DFT results

With r2SCAN, we obtain for tetragonal LaMg<sub>6</sub>Cu<sub>2</sub> in P4/mmm a bare Drude plasma energy of 5.56 eV, a lowest of the three principal unscreened plasma energies of 4.64 eV, a lowest volume plasmon energy E<sub>p</sub> of 11.12 eV, a quasi-static Q<sub>LSPR</sub> (−ε<sub>1</sub>/ε<sub>2</sub>) at 633 nm of 1.0, an opaque-surface solar absorptance α<sub>sol</sub> of 22 % and a T<sub>vis</sub> of a 10 nm film of 23 %.

Calculations on tetragonal Sc<sub>3</sub>MgIr<sub>2</sub> in P4/mmm with r2SCAN yield a bare Drude plasma energy of 3.98 eV, a lowest of the three principal unscreened plasma energies of 3.68 eV, a lowest volume plasmon energy E<sub>p</sub> of 11.93 eV, a quasi-static Q<sub>LSPR</sub> (−ε<sub>1</sub>/ε<sub>2</sub>) at 633 nm of 0.22, an opaque-surface solar absorptance α<sub>sol</sub> of 43 % and a T<sub>vis</sub> of a 10 nm film of 33 %.

Calculations on tetragonal ScNiPdSi<sub>3</sub> in I4/mmm with r2SCAN yield a bare Drude plasma energy of 3.53 eV, a lowest of the three principal unscreened plasma energies of 1.88 eV, a lowest volume plasmon energy E<sub>p</sub> of 18.30 eV, an opaque-surface solar absorptance α<sub>sol</sub> of 46 %, a T<sub>vis</sub> of a 10 nm film of 25 % and a width of the hyperbolic region of 0.00 eV.

Calculations on LaPt4Ga2Al in R-3m with r2SCAN yield a bare Drude plasma energy of 4.74 eV, a lowest of the three principal unscreened plasma energies of 2.77 eV, a lowest volume plasmon energy E<sub>p</sub> of 12.70 eV, a quasi-static Q<sub>LSPR</sub> (−ε<sub>1</sub>/ε<sub>2</sub>) at 633 nm of 0.56, an opaque-surface solar absorptance α<sub>sol</sub> of 35 % and a T<sub>vis</sub> of a 10 nm film of 29 %.

Calculations on tetragonal La<sub>2</sub>Ag<sub>3</sub>ZnAl<sub>4</sub> in P-4m2 with r2SCAN yield a bare Drude plasma energy of 4.60 eV, a lowest of the three principal unscreened plasma energies of 3.77 eV, a lowest volume plasmon energy E<sub>p</sub> of 12.08 eV, a quasi-static Q<sub>LSPR</sub> (−ε<sub>1</sub>/ε<sub>2</sub>) at 633 nm of 0.01, an opaque-surface solar absorptance α<sub>sol</sub> of 40 % and a T<sub>vis</sub> of a 10 nm film of 28 %.

With r2SCAN+rVV10, we obtain for SrCoSi in P4/nmm a bare Drude plasma energy of 3.32 eV, a lowest of the three principal unscreened plasma energies of 3.18 eV, a lowest volume plasmon energy E<sub>p</sub> of 12.78 eV, a quasi-static Q<sub>LSPR</sub> (−ε<sub>1</sub>/ε<sub>2</sub>) at 633 nm of 0.19, an opaque-surface solar absorptance α<sub>sol</sub> of 51 % and a T<sub>vis</sub> of a 10 nm film of 46 %.

With r2SCAN, we obtain for MnNiRuSi in F-43m a bare Drude plasma energy of 4.73 eV, a lowest volume plasmon energy E<sub>p</sub> of 19.98 eV, an opaque-surface solar absorptance α<sub>sol</sub> of 49 %, a T<sub>vis</sub> of a 10 nm film of 23 % and an absorptive part ε<sub>2</sub> of the interband dielectric function averaged from 800 to 2500 nm of 14.

Calculations on NbRh3In2 in P4/mmm with r2SCAN yield a bare Drude plasma energy of 4.81 eV, a lowest of the three principal unscreened plasma energies of 4.50 eV, a lowest volume plasmon energy E<sub>p</sub> of 12.55 eV, a quasi-static Q<sub>LSPR</sub> (−ε<sub>1</sub>/ε<sub>2</sub>) at 633 nm of 0.06, an opaque-surface solar absorptance α<sub>sol</sub> of 41 % and a T<sub>vis</sub> of a 10 nm film of 23 %.